First-principles data

| compound | symmetry | case | method | remark | result |
|---|---|---|---|---|---|
| bare (100) face of TiN | - | reaction SiMe3Cl → C3H8ClSi* + H* (by C-H scission, with the H going to the surface's N; SiMe3Cl = chlorotrimethylsilane), cell footprint 1.16 nm² | r2SCAN+rVV10 | its electronic state is in doubt | d$_{TS}$(H–N) of the bond formed in the reaction 1.26 Å; C–H separation at the saddle point for the bond that breaks 1.53 Å; lower bound on the imaginary frequency of the transition state 1246 cm^-1 |
| free-standing θ-Al$_{2}$O$_{3}$(100) slab (C2/m) with 6 cation layers | - | indexed on a 11.8 × 2.9 × 5.6 Å cell, 2×1 cell, with 1 × (O added as a peroxide) on each face per 33 Å² cell | r2SCAN+rVV10 | not checked against measurements | average Bader charge per cation in cation layer 1 from each surface, both sides averaged 2.50 e; average Bader charge per cation in cation layer 2 from each surface, both sides averaged 2.51 e; average Bader charge per cation in cation layer 3 from each surface, both sides averaged 2.51 e |
| freestanding ZrO$_{2}$ membrane with (100) faces and 3 cation layers, derived from the monoclinic P21/c polymorph | - | bare surfaces | r2SCAN+rVV10 | not checked against measurements; the k-mesh can miss a band edge | EA (bulk band edge, higher-vacuum-level surface) 3.78 eV; electron affinity from the bulk CBM at the surface with the lower vacuum level 2.61 eV |
| cobalt disilicide | Fm$\bar{3}$m | free-standing (110) nanofilm (thickness 1.13 nm), thickness: 6 atomic layers, top-side adsorbate: ordered F at 5 atoms/nm², temperature: 300 K, transport direction: [001] | PBEsol on rescaled r2SCAN geometries | not checked against measurements | ballistic conductance per unit width 5.82 G₀/nm; ballistic Landauer conductance per cross-sectional area G/A 0.400 ×10¹⁵ S/m²; ballistic conductance per unit area normalised by its bulk value 0.496; σ/σ$_{bulk}$ in the constant relaxation time approximation with τ = τ$_{bulk}$ 0.195; ballistic conductance ratio G/G$_{clean}$ (same crystallographic direction) 1.05 |